WNi3GeSi3 (Pm)
functional: DFT (PBEsol)
average of the 12 shortest interatomic distances from the W site: 2.711 Å

MnWB$_8$ (P2/m)
functional: DFT (PBE)
average of the 12 shortest interatomic distances from the W site: 2.267 Å